Simulation summary

ordered Mg0.5Cd0.25Zn0.25O [Pm], -1.6% isotropic strain within the (001) plane | revPBE+D3(BJ) | conduction-band effective mass 0.26 m_e